First-principles data

Task: estimate the ωB97M-V/SMD//B3LYP-D4 result for the first transition state in the aqueous cleavage of the Y-O bond of Y(OH)2(H2O)-OSi(OH)3 (a cluster model of a silicate of Y) by HF (3 further explicit waters, etchant at 1 mol/L, a path on which the metal first binds the new group; at this point: Y-F forms).
Answer: Y-O Wiberg bond order (bond to the leaving group) 0.60 and Y-F Wiberg bond order (forming bond) 0.12